1. ordered AgZnAl0.25Ga0.75Te3 [P1]: TM (remark: doubtful: it includes the strain energy of another functional's geometry) mixing enthalpy with respect to Cm AgZnGaTe3 and Cm AgZnAlTe3 0.130 meV per atom